{"formula": "In replacing Si near the amorphous SiO₂/amorphous InGaZnO₄ interface (structural model 2)", "case": "within a-SiO₂, 5.7 Å beyond interface 1, first shell of 4 O", "xc": "TASK", "remark": "one site in one model; one charge is only metastable; the same calculation in HSE06 missed its lab check", "0/-1 trap level above the valence band edge of amorphous InGaZnO₄ [eV]": -0.34}